{"formula": "GaN:P (wurtzite, 8.33% of anion sites substituted)", "case": "relaxed lattice, Ga48P4N44 simulation cell", "xc": "DFT-HSE06", "remark": "not checked against measurements", "electromechanical coupling kt² [%]": 1.3}
{"formula": "wurtzite Zn0.67Mg0.33O with Na on 8.33% of the cation sites and compensating vacancies on 4.17% of the O sites", "case": "stress-free, one quasi-random Zn28Mg16Na4O46 cell", "xc": "r2SCAN+rVV10", "remark": "not checked against measurements", "electromechanical coupling kt² [%]": 17.2}
{"formula": "wurtzite ZnO containing 8.33 at.% beryllium relative to total cations", "case": "(0001) growth plane, +3% biaxial strain, disorder represented by a single quasi-random Zn44Be4O48 supercell", "xc": "DFT (LDA)", "remark": "not checked against measurements", "electromechanical coupling kt² [%]": 14.8}